Calculated properties

We ran r²SCAN on Cu₆HfLu₅Si₆ (space group P-31m, trigonal) (spin-paired calculation) and found that its ΔHf is -0.65 eV per atom.
When Hg₂MoO₈Te₂ (space group C2/c, monoclinic) is calculated with HSE, the ΔHf is -1.10 eV per atom.